DFT results

Bi1 Br1 Ca4 Te2 in I4/mmm, (100) slab, 15.7 Å film by DFT-HSE06 => ionization potential 4.33 eV
Cl6 Cs2 Se1 in Fm-3m, (110) slab, 7.3 Å film by DFT-HSE06 => ionization potential 7.21 eV
As3 Ga1 In2 in Cmc2_1, (100) slab, 4.1 Å film by rMS-RPBEl => ionization potential 5.27 eV
SnSSe, Sb substituting for S in a sheet, 1 in 12 by DFT-PBEsol (remark: doubtful) => ionization potential 5.78 eV
As1 Ba1 Cd1 F1 in P4/nmm, (100) slab, 8.8 Å film by WC => ionization potential 3.41 eV
B2 Ga3 P3 Sb2 in R3m, (11-20) slab, 7.5 Å film by DFT-PBEsol => ionization potential 4.88 eV
La2 O1 S2 in Cmc2_1, (010) slab, 22.9 Å film by r²SCAN+D4 => ionization potential 4.87 eV
Fe1 Nb2 O6 in C2/m, (010) slab, 5.6 Å film by DFT-r2SCAN => ionization potential 3.66 eV
AcCN2F in P21/m, (010) surface, 6.2 Å film by DFT-r2SCAN => ionization potential 4.88 eV
anatase (TiO2), (110) slab, 4.0 Å film by WC => ionization potential 6.01 eV [expt.: TiO2 (anatase, I41/amd): ionisation energy = 7.3 eV (valence band maximum relative to vacuum)]
Cs2PdI2Cl4 in I4/mmm, (100) surface, 12.1 Å film by HISS => ionization potential 7.59 eV
As1 Rh1 Te1 in P2_13, (001) slab, 12.3 Å film by HSEsol => ionization potential 5.18 eV
Al1 Ga1 S4 Sr1 in P4/nbm, (100) slab, 11.0 Å film by HSE12s+SOC => ionization potential 7.20 eV
K1 Na1 Rb1 Sb1 in F-43m, (110) slab, 11.5 Å film by WC => ionization potential 2.14 eV
Cs2 Mo1 O2 S2 in C2/c, (001) slab, 4.4 Å film by SG4 => ionization potential 5.12 eV
Pt4 S5 Se5 Zr1 in Cm, free-standing 2D crystal, 2 layers by HISS+SOC (remark: doubtful) => ionization potential 6.31 eV
Cl1 I1 Rb1 in P-1, (100) slab, 9.1 Å film by DFT-r2SCAN => ionization potential 5.61 eV
C3 Si2 W1 in I-4m2, (100) slab, 4.7 Å film by DFT-r2SCAN => ionization potential 5.15 eV
Mg1 Te1 in P4_2/mnm, (100) slab, 7.8 Å film by DFT-r2SCAN => ionization potential 6.16 eV
MoSeTe in P63mc, sheet, 1 layer by r²SCAN+D3(BJ) (remark: doubtful) => ionization potential 4.93 eV
RbAu2AsS4 in I222, (001) surface, 8.6 Å film by HISS => ionization potential 6.60 eV
Ge2 Mg1 O6 Sn1 in R3, free-standing 2D crystal, 3 layers by r²SCAN+rVV10 (remark: doubtful) => ionization potential 6.20 eV
Rb2PdN2O4Cl2 in Cmce, (001) surface, 11.6 Å film by HISS => ionization potential 7.90 eV
O6 Sr1 Ta2, (010) thin film, about 8 Å thick (on the ordered crystal's own axes) by sX-LDA => ionization potential 7.81 eV
S3 Sb2, neutral S monovacancy (V_S) (3-fold site) in a sheet, 30-atom cell by DFT-PBEsol => ionization potential 5.08 eV
RbBr2Cl in Cm, (010) surface, 5.1 Å film by DFT-HSE06 => ionization potential 7.49 eV
Cd5 S1 Se4 in I-4m2, (100) slab, 6.4 Å film by DFT-r2SCAN => ionization potential 5.88 eV
S1 Se3 Sn2 in P-1, free-standing 2D crystal, 2 layers by SCAN+rVV10 => ionization potential 6.41 eV
Ca1 O3 Zr1 in R-3, (0001) slab, 10.1 Å film by TASK => ionization potential 4.10 eV
Cd2 Se1 Te1 in Pmc2_1, (110) slab, 11.5 Å film by DFT-PBEsol => ionization potential 5.46 eV
Rb2NaRhF6 in Fm-3m, (110) surface, 9.0 Å film by DFT-r2SCAN => ionization potential 5.42 eV
Cd1 Pb1 S3 Sn1 in P3m1, (11-20) slab, 8.1 Å film by r²SCAN+rVV10 => ionization potential 4.82 eV